DFT results

At the r2SCAN level, Ta3Au on Si (110) shows an interfacial energy of 0.51 J/m².